compound, system, theory, remark, result
CH3CH2CH3(ads) → CH3CH2CH2(ads) + H(ads) on Al-terminated γ-TiAl(110), -, optB88-vdW//rev-vdW-DF2, the same calculation in rev-vdW-DF2 missed its lab check, "forward barrier E_a,fwd, referenced to the adsorbed reactant 1.56 eV; saddle-point energy with respect to the gaseous reactant 1.23 eV"
an O vacancy in amorphous In-Ga-Zn oxide (In:Ga:Zn = 2:1:2), "161-atom sample no. 3, Fermi level at the conduction band minimum, against ½O2", HSE06, a learned potential made the glass; not checked against measurements, "E_f + E_m (lowest formation energy, long-range migration barrier), q = +2 3.27 eV"